First-principles data

HSE06 hybrid DFT run on AcKCl4 in No. 123, Cs_K, substituted fraction x = 1/4 finished: ΔE_sub = 0.14 eV
r2SCAN meta-GGA run on Pt2MnZr(100) surface in No. 119, thickness t = 7.8 Å finished: magnetic moment = 1.04 μB/atom
DFT (PBEsol) run on HfZrInAl in P4mm, Cd substituting for In, 1 in 8 finished: electronic DOS in a window of about ±0.4 eV centered on the Fermi energy = 0.670 states/eV per atom
PET-OMAD-S (machine-learned potential) run on V5Mo7 in C2/m, (100) surface, 12.9 Å film finished: surface formation energy = 2.94 J/m²
HSE06 hybrid DFT run on Al3PtTi2(10-10) surface in No. 194, thickness t = 8.9 Å finished: magnetic moment = 0.41 μB/atom
HSE06 hybrid DFT run on ordered BaMg0.5Zn1.5Si2 in No. 115 finished: bulk modulus = 60 GPa
r2SCAN meta-GGA run on FeCr3Mo2 in No. 166, Pb_Mo, substituted fraction x = 1/8 (remark: doubtful: the cells may be in different spin or electronic states, so their differences needn't come from the stated change) finished: a = 4.738 Å, cell length c = 12.08 Å, mean dopant–neighbour distance over the 16 closest atoms = 2.875 Å, change in average atomic volume = 3.646 %
r2SCAN meta-GGA run on RhW, (110) thin film, ~8 Å slab cut parallel to {100} of the cubic parent structure, with Ni occupying the outermost Rh sites finished: calculated E_gap = 0.00 eV